DFT results

clean GaAs (111)A substrate with the (2×2) surface structure, reaction PH3(g) → PH2* + H* (dissociative adsorption; PH2 goes to the Ga atom and H to the As atom) at two bonded surface atoms (bare Ga and bare As), 1.66 nm² slab cell / r2SCAN+rVV10 / P-Ga distance at the transition state (a bond that the reaction forms) 2.39 Å / H-As distance at the transition state (a bond that the reaction forms) 1.74 Å / P-H distance at the transition state (a bond that the reaction breaks) 1.80 Å / lower bound on the transition state's imaginary frequency 798 cm-1